SiO2 (silicon dioxide) (P21/c, No. 14), -2.25% isotropic strain within the (100) plane; hybrid DFT (HSE06); theoretical band gap: 7.44 eV; vs observed: unstrained SiO2 (amorphous, fused silica): band gap 9.0 eV (298 K)
CsMgF3 (Pm-3m), started as Pm-3m; AFQMC; V/N: 14.7 Å³/atom
NiIrSn8 (C222); DFT (r2SCAN); V/N: 22.9 Å³/atom
Au3 Cr1 (Pm-3m, No. 221), +2% biaxial strain parallel to (001), zero out-of-plane strain; DFT (LDA); orbital part of the moment on the most strongly magnetic element: -0.020 μ_B; E_strained − E_unstrained: 13.70 meV atom⁻¹; direction-averaged in-plane stress σ_ip (positive for tension): 6.479 GPa